Within RPA, on RPBE's structures, monoclinic Ni$_{4}$GeSi(001) (P2$_{1}$/m) (sites: 1) is found to have an adsorption energy of H in the RPA of -0.41 eV, an adsorption energy of Cl in the RPA of -1.14 eV and an adsorption energy of H less that of Cl in the RPA of 0.73 eV.
hexagonal ScGaO$_{3}$ (P6$_{3}$/mmc) was studied in HSE06, where its volume equals 11.0 Å³ per atom.
orthorhombic dinickel boride(221) (Cmce) (NSP calculation) was studied in r2SCAN, where its surface energy equals 2.33 J/m².
cubic Bi$_{3}$Sb$_{5}$O$_{12}$ (I$\bar{4}$3m) was studied in a learned potential, on slabs that it relaxed and DFT didn't, where its mean surface energy of the equilibrium shape, from slabs that a learned potential relaxed and DFT didn't equals 0.54 J/m², its share of the equilibrium shape on its main form of face, from slabs that a learned potential relaxed and DFT didn't equals 46 %, its flatness of the equilibrium shape, from slabs that a learned potential relaxed and DFT didn't equals 1, its elongation of the equilibrium shape, from slabs that a learned potential relaxed and DFT didn't equals 1 and its sphericity of the equilibrium shape, from slabs that a learned potential relaxed and DFT didn't equals 0.95.
Within r2SCAN, orthorhombic La$_{3}$Bi$_{5}$O$_{8}$I$_{4}$Cl$_{4}$ (Cmm2) is found to have an electronic permittivity by r2SCAN of 5.29.
Within RPBE, tetragonal TiCuH(102) (P4/nmm) (slab: large) is found to have an adsorption energy of H by RPBE of -0.92 eV.
Within r²SCAN+rVV10, Zr3Si3TeSe2 (Cmm2) is found to have a net magnetic moment of 0.00 μB per atom.
Within r²SCAN+U ΔSCF, scaled to measurement, monoclinic LiSr$_{2}$Mg$_{2}$ScN$_{4}$ (P2$_{1}$/c) is found to have an estimated energy of Ce³⁺'s lowest 4f-5d absorption of 1.82 eV.
Within r²SCAN+rVV10, tetragonal La$_{2}$PtSb$_{2}$(001) (I$\bar{4}$2d) is found to have a work function of 3.79 eV.
monoclinic SrY$_{2}$HfSe$_{6}$ (C2/m) was studied in r²SCAN+rVV10, where its formation energy equals -2.00 eV per atom.
cubic Y$_{6}$Pd$_{16}$In$_{7}$ (Fm$\bar{3}$m) was studied in r2SCAN, where its volume equals 19.3 Å³ per atom.
orthorhombic Cr$_{2}$VO$_{5}$(011) (Cmcm) was studied in r2SCAN, where its surface energy equals 1.20 J/m².
BaAgTeF (P4/nmm) was studied in G0W0 with spin-orbit coupling, where its computed band gap equals 2.61 eV.
Within r2SCAN, hexagonal LaAg$_{35}$ (P$\bar{6}$m2) is found to have a net magnetic moment of 0.00 μB per atom.
rhombohedral InAlSbAs (R3m) was studied in r²SCAN+rVV10, where its density equals 4.92 g/cm³, its energy above competing phases equals 79 meV/atom and its cohesive energy equals 3.39 eV/atom.
tetragonal Ba$_{17}$Hf$_{18}$N$_{36}$ (P4mm) was studied in r2SCAN, where its shear modulus equals 41 GPa and its Young's modulus equals 109 GPa.